Simulation summary

formula & space group & case & functional & remark & maximum zone-center phonon frequency (no LO-TO splitting) [cm^-1] \\
\hline
YZnGa & P63mc & at 4 GPa & PBEsol & without LO-TO splitting & 235 \\
ZrHfNbN3 & P3m1 & - & HSE06 & without LO-TO splitting & 555 \\
LiHg2AlSe4 & I-4 & - & r2SCAN+D3(BJ) & without LO-TO splitting & 378 \\
Mg3AuAl3Si2 & P-62m & - & PET-OMat-S (machine-learned potential) & without LO-TO splitting & 334 \\
LaPt2PdSi2 & P-3m1 & - & MACE-MPA-0 (machine-learned potential) & without LO-TO splitting & 288 \\
SrYGa & P4/nmm & - & MACE-MPA-0 (machine-learned potential) & without LO-TO splitting & 139 \\
AlIn$_2$Te$_2$S$_2$ & Cm & - & PBEsol & without LO-TO splitting & 305 \\
LaZr$_3$ & P4/mmm & - & HSE06 & without LO-TO splitting & 188 \\